DFT results

CoRuO2(BO3) in Cc | r²SCAN+U | crystallographic density Dx: 5.20 g/cm³ | E_compound − E_competing phases: 71 meV/atom
NdCoGe in P4/nmm | r2SCAN | crystallographic density Dx: 7.58 g/cm³ | E_compound − E_competing phases: 26 meV/atom | electronic density of states at the Fermi level N(EF): 0.37 per eV per atom
InHf2TaO8 in I-42m | r2SCAN | crystallographic density Dx: 9.57 g/cm³ | E_compound − E_competing phases: 85 meV/atom | cohesive energy: 6.95 eV atom⁻¹
Cu2MnTiO6 in P2/m | r²SCAN+U | crystallographic density Dx: 5.30 g/cm³ | E_compound − E_competing phases: 46 meV/atom
TiCrB4 in P6/mmm | r2SCAN | crystallographic density Dx: 4.85 g/cm³ | E_compound − E_competing phases: 14 meV/atom | cohesive energy: 6.21 eV atom⁻¹ | electronic density of states at the Fermi level N(EF): 0.29 per eV per atom
HfVZn2 in Imm2 | r2SCAN | crystallographic density Dx: 9.54 g/cm³ | E_compound − E_competing phases: 17 meV/atom | cohesive energy: 3.69 eV atom⁻¹ | electronic density of states at the Fermi level N(EF): 0.52 per eV per atom
Hf2Ti2VMn6Si in P-3m1 | r2SCAN | crystallographic density Dx: 8.13 g/cm³ | E_compound − E_competing phases: 56 meV/atom | cohesive energy: 4.50 eV atom⁻¹ | electronic density of states at the Fermi level N(EF): 0.70 per eV per atom
Cs2Cu3TiF12 in R-3m | r²SCAN+U | crystallographic density Dx: 4.22 g/cm³ | E_compound − E_competing phases: -1 meV/atom